Simulation summary

We ran PBEsol on cesium barium zinc selenide (Cs2BaZn2Se4) in C2/m, #12 and found that its elastic Debye temperature is 166.6 K. We ran PBEsol on the Co-Ni compound Co5Ni7 in C2/m, #12 and found that its net magnetic moment is 1.06 μB per atom. We ran GLLB-SC on zinc blende SiSn (+1.5% biaxial strain in the (111) plane) and found that its mean electron effective mass is 0.14 electron masses. When aluminum indium selenide (AlIn3Se4) in P1, #1 is calculated with HSE06+D3, the volume is 28.8 Å³ per atom. We ran PBEsol on hafnium molybdenum nitride (Hf3Mo4N7) in C2/m, #12 and found that its density of states within about 0.4 eV of the Fermi level is 0.465 states/eV per atom. We ran PBEsol on NiGaO3 in P63/mmc and found that its reflectance at 589 nm is 32.21 %, its refractive index at 589 nm is 2.795, its extinction coefficient at 589 nm is 1.446, its refractive index at 193 nm is 1.154 and its extinction coefficient at 193 nm is 0.616. We ran r²SCAN on Sc2S2Te in Immm, #71 and found that its mean electron effective mass is 0.72 electron masses. We ran PBEsol on SnCd5Se5Te in P2/m, #10 (at 3 GPa) and found that its density of states within about 0.4 eV of the Fermi level is 0.155 states/eV per atom. When the Pu-Zn compound PuZn2 in P6/mmm, #191 is calculated with rev-vdW-DF2, the density of states within about 0.2 eV of the Fermi level is 1.674 states/eV per atom, the mean Fermi velocity is 1.509 10⁵ m/s, the spin polarisation near the Fermi level is 69.72 % and the largest spin moment on one atom is 5.276 μB. We ran r²SCAN on the Ba-Pt-Cu compound Ba2PtCu in Amm2, #38 and found that its longitudinal speed of sound in a polycrystal is 2.621 km/s, its transverse speed of sound in a polycrystal is 1.424 km/s and its elastic Debye temperature is 151.0 K. We ran SevenNet-l3i5 (machine-learned potential) on B20 CrGe in P213, #198 (+0.75% uniaxial strain along [111]) and found that its volume is 13.6 Å³ per atom. We ran TASK on magnesium cadmium telluride (MgCd2Te3) in C2, #5 and found that its theoretical band gap is 2.00 eV. We ran GLLB-SC on calcium titanium fluoride (CaTiF6) in Fm-3m, #225 (+2% biaxial strain in the (001) plane, other dimensions held) (remark: doubtful) and found that its hole mass (harmonic mean over directions) is 7.490 m_e. When the Ta-W-Al compound TaW6Al in R-3m, #166 is calculated with PET-OMat-S (machine-learned potential), the formation energy is 0.02 eV per atom. When Cd3SeTe2 in P-3m1, #164 is calculated with PBEsol, the volume is 25.5 Å³ per atom. We ran r²SCAN on Ca2N2Cl in C2/c, #15 and found that its mean distance from the Cl site to its 6 nearest neighbours is 3.006 Å.